First-principles data

According to HSE06, Ga2Se2S (space group Cm) has a mean distance from S to its 2 nearest neighbours of 2.330 Å and a mean distance from Se to its 2 nearest neighbours of 2.390 Å.